DFT results

With r²SCAN+rVV10, we obtain for Bi2K2LiY (P-4m2, tetragonal) an energy of formation of -0.77 eV/atom.

With r²SCAN+rVV10, we obtain for HgPt2Te3 (P-3m1, trigonal) an energy of formation of -0.39 eV/atom.